crystal	space group	method	remark	ΔEf [eV/atom]
Co2NiPtAl4	Pmm2	PBEsol	-	-0.7
Hf2NbS5Te	P3m1	LDA	doubtful: it includes the strain energy of another functional's geometry	-1.3
Pb2H2Cl4	P21/c	LDA	doubtful: it includes the strain energy of another functional's geometry	-0.7
Pb3SnS4	Cmmm	r2SCAN	-	-0.6
ZrMoCrN3	Imm2	r2SCAN	doubtful: it includes the strain energy of another functional's geometry	-0.7
MoMnFeAl	F-43m	r2SCAN	-	0.0
AgSb2Se4	R-3m	r2SCAN+D3(BJ)	-	-0.2
Al7P4Sb3	R3	PET-OMat-S (machine-learned potential)	-	-0.4
BaCaMg4Bi4	Cmmm	LDA	doubtful: it includes the strain energy of another functional's geometry	-0.6
Sn2Ge5Te7	R-3m	LDA	-	-0.2
SnB2TiO6	R-3	OFR2	doubtful: it includes the strain energy of another functional's geometry	-2.4
MgHg3Se2Te2	Cmm2	PBEsol	-	-0.4